{"compound": "clean RuAl(110) surface", "system": "Br atom (in Br3Ti; bonded to Ti, and to Ru of the surface; one of 3 alike) of reacted TiBr4 (split into Br3Ti (on Al and Ru) and Br (on Ru)), surface coverage 1.00 nm⁻²", "method": "r²SCAN on r²SCAN+rVV10 geometries", "remark": "other products may be lower", "Bader charge of Br (ground state) [e]": -0.54, "Bader charge of Br (with the core hole, counting its charge) [e]": -0.01, "adsorbate's gain of Bader electrons with the core hole (which overstates the charge transfer)": 0.66, "range of the initial-state Br 3d5/2 shifts over the like atoms (highest less lowest) [eV]": 0.30}
{"compound": "a-InGaO (In:Ga = 1:1)", "system": "Ga atom (neighbours O at 1.82, 1.83 and 1.85 Å; H at 1.61 Å; nearest metal Ga at 3.18 Å; 1.61 Å from the defect) at an O vacancy holding one H (charge 0; as H on metal; the missing O was bonded to 3 Ga; nearest metals Ga at 1.8 Å, In at 2.0 Å, Ga at 2.7 Å, Ga at 3.3 Å and Ga at 3.4 Å)", "method": "r²SCAN", "remark": "a learned potential made the glass; this form is never the stable one in HSE06", "net s spin on the atom (in its PAW sphere) [electrons]": 0.002, "net p spin on the atom (in its PAW sphere) [electrons]": 0.004, "net d spin on the atom (in its PAW sphere) [electrons]": 0.001}
{"compound": "P42/nmc Hf₀.₅Zr₀.₅O₂ containing 6.25 cation% Y, 3.12 cation% Ge and compensating vacancies on 1.56% of O sites", "system": "zero pressure, one Zr₁₅Hf₁₄Y₂GeO₆₃ SQS", "method": "LDA", "remark": "not checked against measurements", "mean optical permittivity": 5.29}
{"compound": "the aqueous conversion of [Hf(C4H3O6)(OH)3(H2O)]²⁻ (octahedral, singlet, ligand bound by 1 alcohol O and 1 carboxyl O, protonated at alcohol O) to [Hf(C4H3O6)(OH)3]²⁻ (octahedral, singlet, ligand bound by 1 alcohol O and 2 carboxyl O, protonated at alcohol O)", "system": "balanced by liquid water; ligand, in any protonation state: L-tartrate", "method": "ωB97M-V/SMD//B3LYP-D4 with 12 explicit outer waters and a learned potential's vibrations", "remark": "not checked against measurements; unsure by about 10 kJ/mol", "standard Gibbs energy change at 25 °C [kJ/mol]": 8.0}